With r²SCAN, we obtain for L21 InTiCu2 a n(Cu 3d) per atom summed over filled states of 9.7, a Cu 3d-band center vs. EF (occupied states) of -3.79 eV, a n(Ti 3d) per atom summed over filled states of 3.0, a Ti 3d-band center vs. EF (occupied states) of -2.08 eV, a n(In 5s) per atom summed over filled states of 1.2 and an In 5s-band center vs. EF (occupied states) of -7.09 eV. With r²SCAN, we obtain for Li6AsS5I (space group Cc, #9) an avg. Bader vol. (Li) of 3.9 Å3, an avg. Bader vol. (As) of 13.9 Å3, an avg. Bader vol. (S) of 35.4 Å3 and an avg. Bader vol. (I) of 54.2 Å3. With r²SCAN, we obtain for Ru4NbHf5 (space group P4/mmm, #123) a real part of the dielectric function at 633 nm of 2.4 and an ε″(633 nm) of 25. Calculations on TiWGe (space group Pnma) with r²SCAN yield a Ge-site Vzz of -5.32 ×10²¹ V/m², a Ge-site field-gradient asymmetry parameter of 0.38, a Ge NQCC (absolute value) of 25.2 MHz and a highest Ge NQR frequency of 4.15 MHz. Calculations on CrMnFe (space group I4mm) with r²SCAN yield a Cr 3d PDOS at EF (states/eV/Cr atom) of 0.32, a Mn 3d PDOS at EF (states/eV/Mn atom) of 0.25 and a Fe 3d PDOS at EF (states/eV/Fe atom) of 0.48. With r²SCAN, we obtain for SnNi3Ca2 (space group R-3m, #166) a cell volume per atom of 18 A^3/atom. Calculations on Ba4SiP4 (space group P42/nmc, #137) with r2SCAN+rVV10 yield a ΔE(VB1–VB2) of 0.00 eV. Calculations on SnTiTlCl6 (space group C2/c, #15) with r2SCAN+U+rVV10 yield an effective valence band density of states (300 K) of 4.3e+19 cm⁻³, a splitting between the top valence band and the next same-spin band of 0.01 eV and a splitting between the highest spin-up and highest spin-down valence states of 0.76 eV. With r2SCAN+rVV10, we obtain for CuTlSbSe3 (space group P21/m, #11) an optical absorption per unit volume of a small spherical particle in water between 400 and 700 nm of 8.2 μm²/μm³ and an optical absorption per unit volume of a small spherical particle in water between 700 and 1350 nm of 5.2 μm²/μm³. Calculations on Co2Sr2O5 (space group C2, #5) with r2SCAN+U yield an electron m* (∥ b) of 13 m_e, an electron effective mass along a direction 4° from [001] of 24 m_e and an electron effective mass m* along a direction tilted 4° from the reciprocal axis a* of 44 m_e. Calculations on Ta4Nb5Pt2 (space group C2/m) with r²SCAN yield a cell volume per atom of 17 A^3/atom. With r2SCAN shifted to the HSE06 gap, we obtain for ordered K2MgSn0.5Ge0.5 (space group Amm2, #38) a refractive index in the long-wavelength limit of 3.40, a high-frequency dielectric constant of 11.5, a refractive index at 589 nm of 3.46, a zero-frequency electronic birefringence Δn(0) of 0.658, a birefringence at 589 nm of 1.517 and a direct absorption onset at α = 1 μm⁻¹ of 0.79 eV. Calculations on C13H9CoN5O5 (space group C2/c, #15) with r2SCAN+rVV10 yield a CBM effective mass of 13.00 m_e. With r²SCAN, we obtain for ordered Ti2In0.5Al0.5C (space group P-6m2, #187) an imaginary dielectric function ε2 (interband only) at 3 eV of 14 and an imaginary dielectric function ε2 (interband only) at 5 eV of 11. Calculations on Cr2Ta4C3As3 (space group C2/c, #15) with r²SCAN yield a spontaneous magnetization of 0.33 T and a spin polarization at EF of 39 %. With r2SCAN+U, we obtain for MoNa2RbO4 (space group I-42m, #121) an E_above_hull of 50 meV per atom and a ρ_calc of 3.63 g/cm^3.